Computed values

According to r2SCAN on r2SCAN+rVV10 geometries, one Xe atom in SiO2 glass (diffusion bottleneck of a single cell, in an Si9O9 ring, centered 2.21 Å from the closest atom of the guest-free glass, closest contact d(Xe–O) = 2.81 Å) (remark: not checked against measurements; a learned potential made the glass) has an activation energy for permeation, from the gas phase to the top of the easiest path through the glass of 2.80 eV and a diffusion barrier (highest point on the lowest-barrier path through the glass, relative to the lowest-energy site) of 2.92 eV.